DFT results

When Ta2Ag (space group Cmmm) is calculated with GGA-PBEsol (remark: doubtful: it includes the strain energy of another functional's geometry), the heat of formation is 0.3 eV per atom.
When RuH3 (space group #167) is calculated with PET-OMat-S (machine-learned potential), the average volume per atom is 6 Å³/atom.
When YIn2N3 (space group #164) is calculated with r2SCAN+rVV10, the average electron effective mass is 0.15 mₑ.
We ran r²SCAN on 1T-PtSe2 (space group #164) and found that its DOS at E_F is 0.202 states/eV per atom and its average Fermi velocity is 3.933 10⁵ m/s.
We ran PET-OMat-S (machine-learned potential) on InAuTe (space group #194) and found that its average volume per atom is 28 Å³/atom.
When a 2D form of MoTe2 (+1.6% in-plane uniaxial strain perpendicular to the shortest lattice vector) is calculated with Stillinger-Weber (force field), the frequency of the lowest Γ-point optical mode (negative values denote imaginary frequencies) is 116.7 cm^-1.
When Sr2TiSnO6 (space group #123) is calculated with GGA-PBEsol, the heat of formation is -2.8 eV per atom.
When Cs2MgAsI (space group #46) is calculated with PET-OMat-S (machine-learned potential), the heat of formation is -0.9 eV per atom.
When Zn3Mn (space group #221) is calculated with GGA-PBEsol (remark: not the ground state), the density ρ is 8.046 g/cm³, the average nearest-neighbor distance ⟨d_NN⟩ is 2.636 Å, the unit-cell parameter a is 3.728 Å and the average Zn-site bond length (12 nearest neighbors) is 2.636 Å. When it is measured, a = 3.86 Å (α, L1_2, below 320 C).
When Dy9Cr4B (space group P63/mmc) is calculated with GGA-PBE, the unit-cell parameter a is 8.889 Å and the lattice constant c is 9.590 Å.
We ran GGA-PBE on Co (space group #69) (remark: not the ground state) and found that its density of electronic states g(E) within roughly 0.4 eV on either side of the Fermi level is 2.034 states/eV per atom and its maximum atom-resolved spin moment is 1.498 Bohr magnetons. Measurements on Co (P63/mmc) find an ordered moment of 1.72 μB (for Co, 0 K, neutron diffraction).
We ran GGA-PBE on spinel Ge3N4 (remark: doubtful: it includes the strain energy of another functional's geometry) and found that its heat of formation is 0.1 eV per atom. Experiment gives Ge3N4 (phase not stated) a formation enthalpy of -65.27 kJ/mol, or -0.09664 eV/atom (298 K).
We ran PBEsol+D3 on Cd2HgSeTe2 (space group I-4m2) (remark: doubtful: the gap is so narrow that the bands may be crossed or inverted) and found that its computed direct gap E_g,dir is 0.136 eV.
We ran SevenNet-0 (machine-learned potential) on MgGd2Ge2 (space group #127) (biaxially strained by -0.5% in the (100) plane) and found that its strain energy is 0.336 meV/atom and its average in-plane stress (tensile positive) is -0.460 GPa.
When Nb2W2Se7Te (space group Cm) (-3% biaxial strain in the (100) plane) is calculated with LDA, the strain energy is 24.33 meV/atom and the average in-plane stress (tensile positive) is -6.126 GPa.
When ZnTe (space group #181) ((0001)-plane biaxial strain: +2.25%, cell clamped out of plane) is calculated with MACE-MPA-0 (machine-learned potential), the strain energy is 8.892 meV/atom and the average in-plane stress (tensile positive) is 2.277 GPa.
We ran r²SCAN on Zr2Rh (space group #140) (biaxially strained by -1.5% in the (001) plane) and found that its average volume per atom is 20 Å³/atom.
When LaYO3 (space group #156) is calculated with GGA-PBE, the average volume per atom is 15 Å³/atom.
When IrWO5 (space group #38) (biaxially strained by -1.6% in the (001) plane) is calculated with rSCAN, the average volume per atom is 13 Å³/atom.
When Ga3As2Sb (space group P3m1) is calculated with GGA-PBE (remark: doubtful: the k-mesh, or the interpolation on it, may be too coarse), the isotropic aggregate V_P is 4.321 km s⁻¹, the transverse wave speed c_T in a polycrystalline solid is 2.431 km s⁻¹ and the θ_D from the mean sound velocity is 271.9 K.
We ran GGA-PBE on TaVN2 (space group P-6m2) (+2.4% biaxial strain in the (10-10) plane) and found that its average in-plane stress (tensile positive) is 16.74 GPa.
We ran PET-OMat-S (machine-learned potential) on thortveitite-type Mg2As2O7 (-2% [100] uniaxial strain) and found that its strain energy is 1.434 meV/atom and its applied uniaxial stress (σ > 0 for tension) is -1.830 GPa.
When W2S3Se (space group Pmc21) is calculated with PBE+rVV10L (remark: doubtful: it includes the strain energy of another functional's geometry), the energy per atom referenced to the Pmm2 atomic arrangement is -1.971 meV/atom.
When BaB2ZrO6 (space group R-3) (-3% biaxial strain in the (0001) plane) is calculated with HSE06@PBE, the computed direct gap E_g,dir is 6.782 eV.